Computed values

Within r2SCAN, Ca$_{2}$PtAg (Fm-3m) is found to have a CIE L* of 83, an a* (CIELAB colour) of 0.00, a b* value of 19 and a chroma (C*$_{ab}$) of 19.